Simulation summary

Calculations on KNbO₂ (P6₃/mmc, hexagonal) with r2SCANh yield a r2SCANh band gap of 1.87 eV.
Calculations on Tl2TiO3 (P21/m) with r2SCAN+rVV10 yield a calculated band gap of 2.39 eV.
With r2SCAN+rVV10, we obtain for ReO2I2 (I4/mmm) a volumetric mass density of 6.69 g/cm3, a cohesion energy of 4.28 eV per atom and a DOS at EF of 0.61 per eV per atom.
With PBE, we obtain for YbZr3Cu2 (P4/mmm) a V/N of 20.5 Å³ per atom.
Calculations on AuGeAs (P213) with PBE yield a volumetric mass density of 9.40 g/cm3, an energy relative to competing phases of 62 meV atom⁻¹, a cohesion energy of 3.28 eV per atom and a DOS at EF of 0.27 per eV per atom.
With PBEsol, we obtain for Nd4Ti3O12 (R-3) (remark: 4f levels left out) a calculated band gap of 2.99 eV.
Calculations on beta-ZrNBr with r²SCAN yield an ε∞ of 5.55.
Calculations on CaMoB₄ (P6/mmm, hexagonal) (wavelength: 800, thickness: 10) with PBEsol, for the best-conducting or the mean polarisation yield an energy of the first plasmon for the polarisation of highest conductivity or averaged over polarisations of 19.30 eV.
With HSE06, we obtain for ZnAsSe₃ (R3̄, rhombohedral) a calculated band gap of 1.76 eV.
Calculations on Rb₂PdC₂ (P3̄1m, trigonal) with r2SCAN+rVV10 yield a formation energy from the elements of -0.01 eV per atom.
With r²SCAN, we obtain for PbNbS₂ (P6₃/mmc, hexagonal) a V/N of 22.1 Å³ per atom.
With r2SCAN+rVV10, we obtain for LiInTe₂ (I222, orthorhombic) a calculated band gap of 0.42 eV. Experiment gives LiInTe2 (tetragonal, I-42d) a band gap of 1.5 eV (direct).
With r²SCAN, we obtain for Li₂Be₂O₃ (C2/m, monoclinic) an ε∞ of 2.79, a frequency of the lowest-lying optical mode of 314 cm^-1, a highest optical phonon frequency for q → 0 including the nonanalytic term of 1130 cm^-1 and a 1/ε∞ − 1/ε_0 of 0.247.
With rev-vdW-DF2, we obtain for CaBiI (P4/nmm, tetragonal) a volumetric mass density of 6.45 g/cm3, an energy relative to competing phases of 38 meV atom⁻¹ and a DOS at EF of 0.19 per eV per atom.
Calculations on RbSnBrF2 (P21/m) with an independent-particle absorption spectrum (r2SCAN+rVV10, shifted to HSE06's gap) (remark: on HSE06's gap) yield an Abbe no. of 13.3.
With r2SCAN+rVV10, we obtain for NaCu3Se2 (C2/m) a formation energy from the elements of -0.43 eV per atom.